First-principles data

rev-vdW-DF2 gives substitutional Ga on the Sn site in tetragonal SnGe4 (space group I41/a) (1 in every 6 substituted) (remark: doubtful: it includes the strain energy of another functional's geometry) a substitution energy of -0.03 eV.

PBEsol gives substitutional K on the Ti site in B11 TiAg (1 in every 16 substituted) a substitution energy of 4.68 eV.

rev-vdW-DF2 gives substitutional Zr on the Sc site (6-fold site) in monoclinic Sc2CoSiGe (space group C2/m) (1 in every 12 substituted) (remark: doubtful: it includes the strain energy of another functional's geometry) a substitution energy of 0.06 eV.

SOGGA predicts that substitutional Ru on the Co site in tetragonal BaCoGa6 (space group P4/mmm) (1 in every 4 substituted) (remark: doubtful: it includes the strain energy of another functional's geometry) has a substitution energy of 0.20 eV.

r2SCAN+rVV10 gives F substituting for O (5-fold site) in Sr2CrNbO6 (space group C2/m) (1 in 18) (remark: not the ground state; doubtful: it includes the strain energy of another functional's geometry) a substitution energy of 0.42 eV.

PET-OMAD-S (machine-learned potential) gives substitutional Pb on the Sn site (site 2 of 3) in orthorhombic La4GaSn3 (space group Pmm2) (1 in every 12 substituted) a substitution energy of 0.50 eV.

PET-OMat-S+D3(BJ) (machine-learned potential) predicts that substitutional Se on the Br site in monoclinic WCl3Br (space group C2/m) (1 in every 6 substituted) has a substitution energy of 1.10 eV.

LDA predicts that substitutional Ca on the Cu site in stannite-type Cu2ZnGeS4 (1 in every 10 substituted) (remark: doubtful: it includes the strain energy of another functional's geometry) has a substitution energy of -1.49 eV.

r2SCAN predicts that substitutional Au on the Si site in Heusler MnCo2Si (space group Fm-3m) (1 in every 8 substituted) has a substitution energy of 3.40 eV.

PBEsol gives substitutional Al on the As site in orthorhombic Cu3AsTe4 (space group Pmn21) (1 in every 4 substituted) a substitution energy of -1.38 eV.

HSE06 predicts that Bi substituting for Ge in GeSe2 (space group I-42d) (1 in 16) has a substitution energy of 1.34 eV.

BEEF-vdW gives substitutional Ge on the Al site (next to 6 Al, 2 Cu, 2 Ti and 2 W) in orthorhombic Ti2WCuAl8 (space group Amm2) (1 in every 24 substituted) (remark: doubtful: it includes the strain energy of another functional's geometry) a substitution energy of 0.57 eV.